DFT results

LiBa3SrBi3O12 (R-3m, No. 166)
functional: r²SCAN
remark: doubtful: the cell and its end members may not have kept one structure
enthalpy of mixing ΔH_mix from the Im-3m end members LiBa4Bi3O12 and LiSr4Bi3O12: 0.987 meV/atom